Simulation summary

compound; symmetry; method; remark; formation energy per atom [eV/atom]
Hf3SSeTe4; #156; HSE06; doubtful: it includes the strain energy of another functional's geometry; -1.2
BiTl2YSeS3; #6; LDA; doubtful: it includes the strain energy of another functional's geometry; -1.0
PdMoTa2; #123; PET-MAD-S 1.6 (machine-learned potential); -; -0.3
Al2GaPN2; #156; MS2; doubtful: it includes the strain energy of another functional's geometry; -0.8